Relaxed structures from a DFT study of SiCl3N(C(CH3)(NCH3))(CH3) adsorbed on Ni/Si-terminated NiSi(010) (axes b < a < c)

They can include metastable forms and reference structures, such as a clean host or a free molecule. Learned potentials proposed many of the starting structures, and made any amorphous part.

A slab (C4Cl3H9N2Ni60Si61), relaxed in rev-vdW-DF2 with the first 48 atoms held:
139
Lattice="15.2252 0 0 -4.7476 11.3801 0 0 0 25" pbc="T T F"
Ni 6.304 1.151 6
Ni 13.917 1.151 6
Ni 0.941 2.584 6
Ni 8.554 2.584 6
Si 3.21 2.788 6
Si 10.822 2.788 6
Si -1.292 3.429 6
Si 6.32 3.429 6
Ni 2.184 4.944 6
Ni 9.797 4.944 6
Ni 4.434 6.378 6
Ni 12.046 6.378 6
Si -0.91 6.582 6
Si 6.702 6.582 6
Si 2.2 7.222 6
Si 9.813 7.222 6
Ni -1.936 8.738 6
Ni 5.677 8.738 6
Ni 0.314 10.171 6
Ni 7.926 10.171 6
Si 2.582 10.375 6
Si 10.195 10.375 6
Si -1.92 11.015 6
Si 5.693 11.015 6
Si 4.785 0.365 7.682
Si 12.397 0.365 7.682
Si 0.283 1.005 7.682
Si 7.895 1.005 7.682
Ni 2.552 1.209 7.682
Ni 10.164 1.209 7.682
Ni 4.801 2.643 7.682
Ni 12.414 2.643 7.682
Si 0.665 4.158 7.682
Si 8.277 4.158 7.682
Si 3.775 4.798 7.682
Si 11.388 4.798 7.682
Ni -1.569 5.003 7.682
Ni 6.044 5.003 7.682
Ni 0.681 6.436 7.682
Ni 8.294 6.436 7.682
Si 4.157 7.952 7.682
Si 11.77 7.952 7.682
Si -0.345 8.592 7.682
Si 7.268 8.592 7.682
Ni 1.924 8.796 7.682
Ni 9.537 8.796 7.682
Ni -3.439 10.229 7.682
Ni 4.174 10.229 7.682
Si 10.736 2.88 9.234
Si 2.483 10.451 9.244
Si 5.782 10.909 9.236
Ni 13.958 1.1 9.346
Si -1.19 3.372 9.253
Si -0.984 6.657 9.278
Si 2.268 7.138 9.268
Ni 6.241 1.192 9.37
Ni 0.987 2.54 9.382
Ni 8.485 2.612 9.354
Si 3.263 2.737 9.424
Si 6.264 3.486 9.439
Ni 2.232 4.883 9.396
Ni 9.744 4.98 9.361
Ni 4.466 6.319 9.365
Ni 11.977 6.422 9.414
Si 6.731 6.507 9.402
Si 9.763 7.261 9.399
Ni 5.707 8.648 9.385
Ni -1.998 8.769 9.382
Ni 7.965 10.112 9.373
Ni 0.241 10.2 9.363
Si 10.233 10.328 9.407
Si -1.988 11.049 9.416
Ni 10.175 1.193 10.704
Ni 12.423 2.661 10.724
Ni 4.147 10.221 10.738
Ni -1.554 4.999 10.816
Ni 0.66 6.462 10.845
Ni 1.93 8.78 10.778
Si 12.341 0.411 10.924
Si 7.928 0.928 10.932
Si 0.621 4.194 10.98
Si 11.425 4.716 10.952
Si 4.107 7.934 10.992
Si -0.329 8.563 10.979
Si 4.83 0.361 11.143
Si 0.241 1.06 11.145
Si 8.367 4.136 11.135
Ni 8.277 6.43 11.126
Si 7.247 8.597 11.136
Ni 2.557 1.164 11.195
Ni 4.784 2.66 11.21
Si 3.838 4.896 11.177
Si 11.734 7.963 11.174
Ni 9.525 8.76 11.173
Ni -3.513 10.251 11.21
Ni 6.126 4.97 11.289
Ni 8.794 2.31 12.517
Ni 2.03 5.1 12.529
Ni 12.103 6.202 12.522
Ni 5.449 8.926 12.501
Ni 6.476 0.919 12.604
Ni 13.621 1.358 12.567
Si 11.137 2.553 12.644
Ni 0.758 2.689 12.604
Si 2.978 2.993 12.639
Si 6.613 3.151 12.648
Ni 9.999 4.61 12.626
Si -0.814 6.5 12.634
Si 2.129 7.419 12.63
Ni -1.85 8.563 12.599
Ni 0.492 9.988 12.554
Si 2.824 10.229 12.644
Ni 7.68 10.311 12.555
Si 9.886 10.613 12.644
Si 5.539 11.254 12.606
Si -1.343 3.648 12.675
Ni 4.323 6.529 12.731
Si -1.696 10.793 12.675
Si 6.636 6.833 12.793
Si 9.849 6.893 12.758
N 9.073 7.242 14.296
H 9.042 4.431 14.444
C 7.661 6.978 14.53
H 7.247 9.077 14.874
H 10.918 7.776 15.127
Cl 4.341 5.902 15.234
N 7.486 5.648 15.269
C 9.847 7.911 15.343
C 8.67 4.809 15.43
H 5.948 8.017 15.432
C 7.04 8.109 15.359
H 9.645 8.999 15.379
H 9.498 5.334 15.925
H 8.423 3.91 16.011
Si 6.083 5.184 16.12
Cl 5.88 3.143 16.204
H 9.644 7.489 16.34
H 7.453 8.127 16.38
Cl 6.026 5.856 18.065

A slab (C4Cl3H9N2Ni60Si61), relaxed in rev-vdW-DF2 with the first 48 atoms held:
139
Lattice="15.2252 0 0 -4.7476 11.3801 0 0 0 25" pbc="T T F"
Ni 6.304 1.151 6
Ni 13.917 1.151 6
Ni 0.941 2.584 6
Ni 8.554 2.584 6
Si 3.21 2.788 6
Si 10.822 2.788 6
Si -1.292 3.429 6
Si 6.32 3.429 6
Ni 2.184 4.944 6
Ni 9.797 4.944 6
Ni 4.434 6.378 6
Ni 12.046 6.378 6
Si -0.91 6.582 6
Si 6.702 6.582 6
Si 2.2 7.222 6
Si 9.813 7.222 6
Ni -1.936 8.738 6
Ni 5.677 8.738 6
Ni 0.314 10.171 6
Ni 7.926 10.171 6
Si 2.582 10.375 6
Si 10.195 10.375 6
Si -1.92 11.015 6
Si 5.693 11.015 6
Si 4.785 0.365 7.682
Si 12.397 0.365 7.682
Si 0.283 1.005 7.682
Si 7.895 1.005 7.682
Ni 2.552 1.209 7.682
Ni 10.164 1.209 7.682
Ni 4.801 2.643 7.682
Ni 12.414 2.643 7.682
Si 0.665 4.158 7.682
Si 8.277 4.158 7.682
Si 3.775 4.798 7.682
Si 11.388 4.798 7.682
Ni -1.569 5.003 7.682
Ni 6.044 5.003 7.682
Ni 0.681 6.436 7.682
Ni 8.294 6.436 7.682
Si 4.157 7.952 7.682
Si 11.77 7.952 7.682
Si -0.345 8.592 7.682
Si 7.268 8.592 7.682
Ni 1.924 8.796 7.682
Ni 9.537 8.796 7.682
Ni -3.439 10.229 7.682
Ni 4.174 10.229 7.682
Si 10.764 2.848 9.284
Si -1.234 3.385 9.299
Si -0.97 6.609 9.311
Si 2.252 7.175 9.297
Si 2.523 10.42 9.286
Si 5.741 10.959 9.281
Ni 13.945 1.11 9.389
Ni 6.268 1.173 9.355
Ni 0.968 2.551 9.361
Ni 8.509 2.615 9.374
Si 3.236 2.758 9.386
Si 6.294 3.452 9.389
Ni 2.207 4.905 9.359
Ni 9.755 4.966 9.362
Ni 4.464 6.342 9.362
Ni 11.994 6.39 9.405
Si 6.747 6.541 9.418
Si 9.765 7.234 9.391
Ni -1.97 8.747 9.364
Ni 5.691 8.69 9.354
Ni 7.946 10.139 9.354
Ni 0.275 10.183 9.358
Si 10.22 10.354 9.378
Si -1.955 11.022 9.382
Ni 10.162 1.208 10.848
Ni 12.403 2.65 10.867
Ni -1.563 4.962 10.919
Ni 0.68 6.431 10.88
Ni 1.943 8.787 10.892
Ni 4.153 10.241 10.856
Si 12.325 0.394 10.957
Si 7.906 0.973 10.982
Si 0.642 4.165 11.002
Si 11.365 4.748 11.028
Si 4.115 7.965 10.984
Si -0.306 8.559 10.987
Si 4.824 0.369 11.091
Si 0.305 0.998 11.106
Ni 2.575 1.178 11.111
Ni 4.782 2.652 11.124
Si 8.371 4.2 11.149
Si 3.787 4.819 11.095
Ni 6.074 4.968 11.139
Si 11.741 7.987 11.094
Si 7.254 8.614 11.084
Ni 9.53 8.801 11.087
Ni -3.475 10.249 11.139
Ni 8.278 6.482 11.225
Ni 13.798 1.142 12.505
Ni 8.671 2.448 12.546
Ni 12.105 6.288 12.472
Ni 5.52 8.84 12.536
Ni 7.689 10.267 12.549
Ni 6.386 1.024 12.604
Ni 0.832 2.614 12.59
Si -1.316 3.431 12.635
Ni 2.074 5.007 12.56
Ni 4.286 6.444 12.597
Si -0.846 6.553 12.6
Ni -1.861 8.625 12.56
Ni 0.429 10.055 12.555
Si -1.72 10.866 12.636
Si 10.946 2.744 12.652
Si 3.063 2.928 12.671
Si 6.508 3.264 12.655
Ni 9.91 4.857 12.747
Si 6.499 6.742 12.661
Si 2.144 7.307 12.657
Si 2.718 10.359 12.666
Si 9.96 10.374 12.747
Si 5.558 11.158 12.672
Si 9.969 7.217 12.787
N 10.166 9.643 14.334
C 9.874 8.223 14.54
H -2.766 8.74 14.476
H 7.752 8.623 14.621
Cl 9.424 4.82 15.236
C 8.505 8.084 15.22
H 8.167 7.045 15.313
N 10.945 7.593 15.403
H -4.445 11.363 15.393
C -2.98 8.265 15.457
C 10.086 10.517 15.518
H -2.176 7.551 15.664
H 9.073 10.927 15.673
Si 10.759 6.104 16.212
H 8.527 8.527 16.228
H -2.948 9.067 16.213
Cl 12.527 5.085 16.348
H 10.374 9.966 16.424
Cl 10.003 6.288 18.114
